First-principles data

Y2SCl2 (space group R-3m, no. 166) | anisotropic Eliashberg theory in r2SCAN | Tc (anisotropic Eliashberg, r2SCAN, any SOC correction included) 4.2 K